Calculated properties

We ran r2SCAN+rVV10 on one Ar atom in organosilicate glass (SiCOH) with one methyl group to each Si (modelled as Si22C22O33H66) (at one cell's lowest site, centred 2.22 Å from the nearest atom of the undisturbed glass, closest contact Ar to H 2.74 Å, at rest) (remark: the glass is a bond-switching model) and found that its harmonic wavenumber of the guest with the glass held still (highest mode) is 80 cm-1, its harmonic wavenumber of the guest with the glass held still (2nd highest mode) is 50 cm-1 and its harmonic wavenumber of the guest with the glass held still (3rd highest mode) is 40 cm-1.

We ran r2SCAN+rVV10 on one He atom in non-crystalline Si$_{2}$N$_{2}$O (at one cell's lowest site, centred 2.76 Å from the nearest atom of the undisturbed glass, closest contact He to N 2.78 Å, at rest) (remark: a learned potential made the glass) and found that its harmonic wavenumber of the guest with the glass held still (highest mode) is 240 cm-1, its harmonic wavenumber of the guest with the glass held still (2nd highest mode) is 160 cm-1 and its harmonic wavenumber of the guest with the glass held still (3rd highest mode) is 70 cm-1.